Computed values

clean Si(001)-2×1, reaction Si3H8(g) → SiH(SiH3)2* + H* (dissociative adsorption) at neighbouring atoms of two dimers in one row (bare Si and bare Si), 2.36 nm² cell by transition-state theory on HSE06-D3(BJ)//r2SCAN+rVV10 (remark: r2SCAN+rVV10 missed its lab check on barriers; a barrierless path may exist; a state with two lone dangling bonds may have a lower, spin-polarized form) => log10 r (r in s⁻¹ per free site), from the gas phase at 1 Torr and 400 °C 4.2, log10 r (r in s⁻¹ per free site), from the gas phase at 1 Torr and 600 °C 3.4, log10 r (r in s⁻¹ per free site), from the gas phase at 1 Torr and 800 °C 3.0, log10 r (r in s⁻¹ per free site), from the gas phase at 1 Torr and 1000 °C 2.8, log10(k/s⁻¹) from the adsorbed state at 400 °C 9.0, log10(k/s⁻¹) from the adsorbed state at 600 °C 9.8